First-principles data

Compound, Space group, Case, Theory, Remark, Result
N2S3O, Cc, -, HSE06 hybrid DFT, -, calculated smallest direct gap 3.14 eV
Ho2CF2, P-3m1, (0001) facet, r2SCAN+rVV10, 4f levels left out, ionization potential 4.07 eV
Ba2NdTaO6, Fm-3m, -, r2SCAN meta-GGA, -, average volume per atom 16.1 Å^3/atom
MgZn2S3, Cmc21, (010) surface, r2SCAN meta-GGA, -, surface energy γ 0.54 J m⁻²
CsCd4As3, P4/mmm, -, r2SCAN+rVV10, -, formation energy of the most stable exchange antisite pair 2.00 eV
Li2Si3O7, Pbcm, -, r2SCAN meta-GGA, -, bulk modulus K 75 GPa
Pt7InGe2, I4/mmm, "(001) facet, slab: large", RPBE, -, RPBE-calculated hydrogen adsorption energy ΔE_H* -0.35 eV; RPBE adsorption energy of OOH 3.35 eV; H adsorption energy minus OOH adsorption energy (RPBE) -3.71 eV
MgCu4In, F-43m, "(110) facet, slab: large", RPBE, -, RPBE-calculated hydrogen adsorption energy ΔE_H* -0.12 eV